Simulation summary

DD-PBE0 on HSE06 geometries gives a S–Li defect pair (S_N–Li_Ga) in gallium nitride (GaN) (charge 0, spin 1/2, about Cs symmetry, nucleus: Li with 3 N at 1.91 to 2.23 Å and 1 S at 2.25 Å, part of the defect, 2.23 Å from the atom with the most spin) a ⁷Li isotropic hyperfine coupling constant of 0.01 MHz, an axial component b of the ⁷Li hyperfine tensor (A∥ = A_iso + 2b) of 3.18 MHz, an e²qQ/h for ⁷Li of 0.41 MHz and a Voronoi spin population of the atom of 0.027 electrons.
DD-PBE0 on HSE06 geometries predicts that a Li–F defect pair (Li_Ga–F_O) in β-gallium oxide (charge +2, spin 3/2, on the Ga site with 4 O at a mean 1.84 Å and the O site with 4 Ga at a mean 2.01 Å, about Cs symmetry, nucleus: Li with 1 F at 1.79 Å and 3 O at 1.88 to 1.89 Å, part of the defect, 1.88 Å from the atom with the most spin) (remark: the ground state is unsure) has a ⁷Li isotropic hyperfine coupling constant of -3.92 MHz, an axial component b of the ⁷Li hyperfine tensor (A∥ = A_iso + 2b) of -0.82 MHz, an e²qQ/h for ⁷Li of -0.06 MHz and a Voronoi spin population of the atom of -0.005 electrons.